ordered YSc0.5In0.5N2 (Cmmm), at 2.5 GPa
functional: r2SCAN
distance from Y to its farthest first-shell neighbor: 2.371 Å
relative volume change: -1.350 %

AgS4Sn2Y (P2/m), -2% uniaxial strain along [001]
functional: r2SCAN
distance from Y to its farthest first-shell neighbor: 2.772 Å
mean transverse strain ε_trans: 0.789 %